We ran r²SCAN on Ir4Sn7Pb (P-43m) and found that its formation energy from the elements is -0.24 eV atom⁻¹.
We ran rVV10 on H2Pb2SOI2 (Cm, #8) and found that its formation energy from the elements is -0.84 eV atom⁻¹.
We ran PET-MAD-S 1.6 (machine-learned potential) on Sc2C (Fd-3m) and found that its formation energy from the elements is -0.62 eV atom⁻¹.
We ran HSE06 on TiCuAl6 (Fm-3m, #225) and found that its formation energy from the elements is -0.21 eV atom⁻¹.
We ran PBEsol+D3 on MgHgZn3Se5 (R3m, #160) (remark: doubtful: it includes the strain energy of another functional's geometry) and found that its formation energy from the elements is -0.60 eV atom⁻¹.
We ran r²SCAN on Eu2Au4ZnGaIn2 (C222, #21) and found that its formation energy from the elements is -0.60 eV atom⁻¹.
When GaScN2 (C2/m) is calculated with r²SCAN+SOC, the formation energy from the elements is -1.12 eV atom⁻¹.
We ran BEEF-vdW on AgAuPbO2 (C2/c, #15) and found that its formation energy from the elements is -0.59 eV atom⁻¹.
We ran r²SCAN+SOC on CuZnIn2 (P63/mmc) and found that its formation energy from the elements is 0.07 eV atom⁻¹.
When ZrPt2Cu (I4/mmm, #139) is calculated with r²SCAN, the formation energy from the elements is -0.89 eV atom⁻¹.
We ran r²SCAN+SOC on Ba2RhCu2 (R-3m) and found that its formation energy from the elements is -0.10 eV atom⁻¹.
We ran r²SCAN on CaCdAsH (P63mc, #186) and found that its formation energy from the elements is -0.70 eV atom⁻¹.
When CF-type CaAl2O4 is calculated with r²SCAN+D3(BJ), the formation energy from the elements is -3.36 eV atom⁻¹. In experiments on CaAl2O4 (orthorhombic), the formation enthalpy is -2326 kJ/mol, or -3.444 eV/atom.
When Cu2GeSTeSe (P21, #4) is calculated with r²SCAN, the formation energy from the elements is -0.23 eV atom⁻¹.
When W3TiSi8 (P4/mmm, #123) is calculated with AM05 (remark: doubtful: it includes the strain energy of another functional's geometry), the formation energy from the elements is -0.53 eV atom⁻¹.
When Rb2K2BeP2 (R3m, #160) is calculated with PBEsol, the formation energy from the elements is -0.35 eV atom⁻¹.
When CsTaOBrF3 (P1) is calculated with r²SCAN+D3(BJ), the formation energy from the elements is -3.03 eV atom⁻¹.
When Ba2Sn3PbO6 (P1, #1) is calculated with LDA (remark: doubtful: it includes the strain energy of another functional's geometry), the formation energy from the elements is -1.99 eV atom⁻¹.
When WRh2Cu (I4/mmm, #139) is calculated with PET-OMat-S (machine-learned potential), the formation energy from the elements is -0.15 eV atom⁻¹.
We ran SCAN+rVV10 on Ti3S5Se (Cm, #8) (remark: doubtful: it includes the strain energy of another functional's geometry) and found that its formation energy from the elements is -1.52 eV atom⁻¹.
We ran HSE06 on Nb3Mo3PtAl (Pmm2, #25) (remark: doubtful: it includes the strain energy of another functional's geometry) and found that its formation energy from the elements is -0.27 eV atom⁻¹.
We ran r²SCAN+D4 on In6PAs2Sb3 (P3m1, #156) and found that its formation energy from the elements is -0.26 eV atom⁻¹.
When CsLiZnF6 (P312, #149) is calculated with r²SCAN+D3(BJ)-ATM, the formation energy from the elements is -2.17 eV atom⁻¹.
When RuPdSi (F-43m, #216) is calculated with r²SCAN, the formation energy from the elements is -0.46 eV atom⁻¹.
When CuSnAsTe (R3m) is calculated with r²SCAN, the formation energy from the elements is -0.14 eV atom⁻¹.
When RuIr3 (I4/mmm, #139) is calculated with PET-OMAD-S (machine-learned potential), the formation energy from the elements is -0.02 eV atom⁻¹.
We ran SevenNet-l3i5 (machine-learned potential) on MnCo7 (Fm-3m, #225) and found that its formation energy from the elements is 0.02 eV atom⁻¹.
When MgZn4Te3Se2 (P1, #1) is calculated with r²SCAN, the formation energy from the elements is -0.76 eV atom⁻¹.
When Ti3Rh (Cmcm, #63) is calculated with r²SCAN+SOC, the formation energy from the elements is -0.47 eV atom⁻¹.
We ran LDA on HfAgZn (P-6m2, #187) and found that its formation energy from the elements is -0.17 eV atom⁻¹.
When MgAc2O4 (I4/mmm, #139) is calculated with SCAN (remark: doubtful: it includes the strain energy of another functional's geometry), the formation energy from the elements is -3.50 eV atom⁻¹.
When ordered InP0.75As0.25 (Amm2, #38) is calculated with PBEsol, the formation energy from the elements is -0.20 eV atom⁻¹.